First-principles data

formula; symmetry; case; theory; surface energy [J/m2]
Ru2IrSi3; P4/mmm; (101) facet, 8.4 Å thick layer; r2SCAN meta-GGA; 1.8
SrW2O6; C2/m; (010) facet, 13.2 Å thick layer; r2SCAN+rVV10; 1.2